Calculated properties

compound & space group & theory & result \\
\hline
Mg$_4$Rh & I4/m, tetragonal & r2SCAN meta-GGA & Im ε$_{inter}$ at ħω = 0.5 eV 59; Im ε$_{inter}$ at ħω = 0.75 eV 42; Im ε$_{inter}$ at ħω = 1 eV 37; Im ε$_{inter}$ at ħω = 1.25 eV 25; Im ε$_{inter}$ at ħω = 1.5 eV 21; Im ε$_{inter}$ at ħω = 2 eV 15 \\
SrPdPtP & Imm2, orthorhombic & r2SCAN meta-GGA & position of the reflectivity dip 570 nm; reflectivity at the dip 40 % \\
Mn$_6$TaO$_{12}$ & R-3, rhombohedral & r2SCAN+U & average volume of manganese atoms by Bader partitioning 8.1 Å³; average volume of tantalum atoms by Bader partitioning 9.0 Å³; average volume of oxygen atoms by Bader partitioning 12.0 Å³ \\
BaPd6Sn4 & P-6m2 & r2SCAN meta-GGA & mean Bader charge on barium atoms 1.25 e; mean Bader charge on palladium atoms -0.49 e; mean Bader charge on tin atoms 0.41 e \\
Fe$_3$Ni$_4$Rh & Pmma, orthorhombic & r2SCAN meta-GGA & average volume per atom 11.5 Å3/atom \\
Rb2PBr5 & I4mm & r2SCAN+rVV10 & mean Bader charge on rubidium atoms 0.86 e; mean Bader charge on phosphorus atoms 0.87 e; mean Bader charge on bromine atoms -0.52 e \\
BaRhAgSb$_2$ & P4/nmm, tetragonal & r2SCAN+rVV10 & formation energy per atom -0.75 eV per atom \\
PdPt$_4$Sb$_2$ & P4/mmm, tetragonal & r2SCAN meta-GGA & shear modulus μ 45.4 GPa; Young's modulus E 126 GPa; Poisson's coefficient ν 0.38; volumetric mass density 15.1 g/cm³; inverse volume compressibility 180 GPa; universal anisotropy index A^U 1.3 \\
YPd2ZnGa2 & P-3m1 & r2SCAN meta-GGA & D(E$_F$) 0.39 per eV per atom \\
SnF4 & I41/amd & r2SCAN meta-GGA & principal EFG component V$_{zz}$ at the Sn site 14.9 ×10²¹ V/m²; Sn-site field-gradient asymmetry parameter 0.00; principal EFG component V$_{zz}$ at the F site 12.2 ×10²¹ V/m²; F-site field-gradient asymmetry parameter 0.43 \\
LaCoN & P4$_2$/mmc, tetragonal & r2SCAN meta-GGA & minimum Co–N interatomic distance 1.83 Å; minimum La–N interatomic distance 2.61 Å \\
Ba$_2$MnF$_6$ & P-3m1, trigonal & r2SCAN+U & mean Bader charge on barium atoms 1.72 e; mean Bader charge on manganese atoms 1.62 e; mean Bader charge on fluorine atoms -0.85 e \\
YNiP & P-6m2, hexagonal & r2SCAN meta-GGA & absorption cross section per particle volume (C$_{abs}$/V) for a small sphere immersed in water, 400 to 700 nm 23 μm²/μm³; absorption cross section per particle volume (C$_{abs}$/V) for a small sphere immersed in water, 700 to 1350 nm 6.1 μm²/μm³ \\
KNa$_2$IrN$_2$ & Pnnm, orthorhombic & r2SCAN meta-GGA & VB1–VB2 splitting 0.00 eV \\
Na$_3$AlF$_7$ & P-1, triclinic & HSE06 hybrid DFT & largest absolute integrated magnetization in any F atomic sphere 0.67 Bohr magnetons \\
Li4ZnN3H3 & Imm2 & r2SCAN meta-GGA & average electron effective mass 0.39 mₑ \\
caesium auride oxide & P6$_3$/mmc, hexagonal & r2SCAN+rVV10 & shear modulus μ 4.9 GPa; Young's modulus E 13.2 GPa; Poisson's coefficient ν 0.35; volumetric mass density 5.71 g/cm³; inverse volume compressibility 14.4 GPa; universal anisotropy index A^U 7.7 \\
La$_2$Pt$_4$Ga$_3$ & Cmce, orthorhombic & r2SCAN meta-GGA & ε$_1$ at 633 nm -0.98; imaginary permittivity ε″ at 633 nm 16 \\
La$_3$Mn$_2$Sn$_7$ & Cmmm, orthorhombic & r2SCAN meta-GGA & minimum Mn–Sn interatomic distance 2.63 Å; minimum La–Sn interatomic distance 3.35 Å \\
Rh4Ga3Ge & P4/mmm & r2SCAN meta-GGA & average volume of rhodium atoms by Bader partitioning 16.0 Å³; average volume of gallium atoms by Bader partitioning 11.0 Å³; average volume of germanium atoms by Bader partitioning 12.4 Å³ \\
TaCoCuAl & F-43m, cubic & r2SCAN meta-GGA & n(Ta 5d) per atom summed over filled states 4.2; tantalum 5d band centre (filled states only, Fermi level at zero) -3.08 eV; n(Co 3d) per atom summed over filled states 7.9; cobalt 3d band centre (filled states only, Fermi level at zero) -2.23 eV; n(Cu 3d) per atom summed over filled states 9.7; copper 3d band centre (filled states only, Fermi level at zero) -4.00 eV \\
Li$_4$CoCrO$_6$ & C2, monoclinic & r2SCAN+U shifted to the HSE06 gap & index of refraction for c-polarized light (589 nm) 2.24; index of refraction for 589 nm light polarized perpendicular to the bc-plane 2.56; n$_b$(589 nm) 2.57 \\
Sc$_2$Co$_4$Ga$_3$ & Cmce, orthorhombic & r2SCAN meta-GGA & n(Sc 3d) per atom summed over filled states 1.9; scandium 3d band centre (filled states only, Fermi level at zero) -2.03 eV; n(Co 3d) per atom summed over filled states 7.9; cobalt 3d band centre (filled states only, Fermi level at zero) -2.17 eV; n(Ga 4s) per atom summed over filled states 1.2; gallium 4s band centre (filled states only, Fermi level at zero) -7.19 eV \\
KOsCl$_6$ & R-3, rhombohedral & r2SCAN+rVV10 & magnetization M 0.00 μB/atom \\
C$_{13}$H$_{13}$FN$_2$O$_3$ & P-1, triclinic & r2SCAN+rVV10 & m*$_{DOS}$ (electrons) 11 mₑ; effective DOS N$_c$ (T = 300 K) 9.6e+20 per cm³; splitting between the lowest and second-lowest conduction bands 0.01 eV; hole effective mass 7.6 mₑ; effective hole mass for density of states calculations 5.7 mₑ; VB effective density of states at 300 K 3.4e+20 per cm³ \\
Pb5Mn3Cl16 & Cm & r2SCAN+U+rVV10 & formation energy per atom -1.40 eV per atom \\
SrAl2Te2Se2 & Cccm & r2SCAN+rVV10 & size of the Al NMR quadrupolar coupling C$_Q$ 2.75 MHz; maximum aluminum nuclear quadrupole resonance (NQR) frequency 0.773 MHz; principal EFG component V$_{zz}$ at the Te site -22.3 ×10²¹ V/m²; Te-site field-gradient asymmetry parameter 0.74; principal EFG component V$_{zz}$ at the Se site -13.3 ×10²¹ V/m²; Se-site field-gradient asymmetry parameter 0.27 \\
Gd2ThMg & P4/mmm & r2SCAN meta-GGA & average volume of gadolinium atoms by Bader partitioning 26.6 Å³; average volume of thorium atoms by Bader partitioning 39.4 Å³; average volume of magnesium atoms by Bader partitioning 27.6 Å³ \\
TaAl$_{12}$ & Im-3, cubic & r2SCAN meta-GGA & formation energy per atom -0.04 eV per atom \\
K2AgCl3F & Immm & r2SCAN+rVV10 & width of the hyperbolic frequency range 1.11 eV; mean imaginary part of the interband dielectric function from 800 to 2500 nm 4.5 \\
La$_6$BiAs$_3$Te$_2$ & C2/m, monoclinic & r2SCAN+rVV10 & Te 5s PDOS at E$_F$ (states/eV/Te atom) 0.002; Te 5p PDOS at E$_F$ (states/eV/Te atom) 0.067 \\
Rb$_4$TlAc$_3$O$_8$ & R-3m, rhombohedral & r2SCAN meta-GGA & minimum Tl–O interatomic distance 2.46 Å; minimum Ac–O interatomic distance 2.50 Å; minimum Rb–O interatomic distance 2.96 Å \\